First-principles data

r2SCAN run on tetragonal Mo₅CrSi₂ (P4̄m2) finished: EFG tensor eigenvalue Vzz for Cr = -0.18 ×10²¹ V/m², ηQ(Cr) = 0.00, absolute value of eQV_zz/h at the chromium nucleus = 0.644 MHz, highest-frequency Cr NQR line = 0.322 MHz, EFG tensor eigenvalue Vzz for Si = 0.82 ×10²¹ V/m², ηQ(Si) = 0.72
r2SCAN run on tetragonal WCrSi₂ (P4mm) finished: EFG tensor eigenvalue Vzz for W = 0.15 ×10²¹ V/m², ηQ(W) = 0.00, EFG tensor eigenvalue Vzz for Cr = -2.61 ×10²¹ V/m², ηQ(Cr) = 0.00, absolute value of eQV_zz/h at the chromium nucleus = 9.48 MHz, highest-frequency Cr NQR line = 4.74 MHz
r2SCAN run on orthorhombic TiNb₂Ge₆ (C222) finished: EFG tensor eigenvalue Vzz for Ti = 1.19 ×10²¹ V/m², ηQ(Ti) = 0.07, absolute value of eQV_zz/h at the titanium nucleus = 7.09 MHz, highest-frequency Ti NQR line = 1.52 MHz, EFG tensor eigenvalue Vzz for Nb = -1.59 ×10²¹ V/m², ηQ(Nb) = 0.95
r²SCAN+rVV10 run on monoclinic C₁₂H₁₀CuN₂O₆ (Cc) finished: EFG tensor eigenvalue Vzz for Cu = -12.8 ×10²¹ V/m², ηQ(Cu) = 0.39, absolute value of eQV_zz/h at the copper nucleus = 67.9 MHz, highest-frequency Cu NQR line = 34.8 MHz
r2SCAN run on MgAg2Zn2 (P4/mbm) finished: EFG tensor eigenvalue Vzz for Zn = -2.82 ×10²¹ V/m², ηQ(Zn) = 0.39, absolute value of eQV_zz/h at the zinc nucleus = 8.33 MHz, highest-frequency Zn NQR line = 2.43 MHz
r²SCAN+rVV10 run on Na4PoSe (P4/mmm) finished: EFG tensor eigenvalue Vzz for Na = -0.174 ×10²¹ V/m², ηQ(Na) = 0.92, absolute value of eQV_zz/h at the sodium nucleus = 0.436 MHz, highest-frequency Na NQR line = 0.247 MHz, EFG tensor eigenvalue Vzz for Po = 14.0 ×10²¹ V/m², ηQ(Po) = 0.00
r²SCAN+rVV10 run on orthorhombic CaYAuTe₃ (Cmcm) finished: EFG tensor eigenvalue Vzz for Ca = -1.00 ×10²¹ V/m², ηQ(Ca) = 0.33, absolute value of eQV_zz/h at the calcium nucleus = 0.991 MHz, highest-frequency Ca NQR line = 0.210 MHz, EFG tensor eigenvalue Vzz for Y = 2.51 ×10²¹ V/m², ηQ(Y) = 0.91
r2SCAN run on monoclinic Sc₂ZrTiP₄ (P2/m) finished: EFG tensor eigenvalue Vzz for Zr = -1.32 ×10²¹ V/m², ηQ(Zr) = 0.49, absolute value of eQV_zz/h at the zirconium nucleus = 5.63 MHz, highest-frequency Zr NQR line = 1.62 MHz, EFG tensor eigenvalue Vzz for Ti = -0.82 ×10²¹ V/m², ηQ(Ti) = 0.42